First-principles data

r²SCAN gives Cl8F3HLa4 in Imm2 (remark: doubtful: it includes the strain energy of another functional's geometry) an energy of mixing ΔE_mix (reference states: LaHCl2 and LaFCl2, both in space group P63/mmc) of 2.052 meV/atom.